{"compound": "TiVWCo9", "space_group": "R3m", "system": "-2.4% biaxial strain in the (11-20) plane", "method": "DFT-PBEsol", "mean density of states in a window of roughly ±0.4 eV centred on E_F [states/eV per atom]": 1.072, "strain energy per atom [meV per atom]": 21.71, "mean in-plane stress (negative in compression) [GPa]": -13.61}
{"compound": "Mo-Co-Ni compound Mo3Co4Ni5", "space_group": "P4/mmm", "system": "cell parameters taken from Fe3Co4Ni5", "method": "LAK", "mean density of states in a window of roughly ±0.4 eV centred on E_F [states/eV per atom]": 1.163}
{"compound": "B4Al2PSb5", "space_group": "P3m1", "method": "TASK", "mean density of states in a window of roughly ±0.4 eV centred on E_F [states/eV per atom]": 0.089}
{"compound": "2H-TaS2", "method": "HSEsol", "mean density of states in a window of roughly ±0.4 eV centred on E_F [states/eV per atom]": 0.528}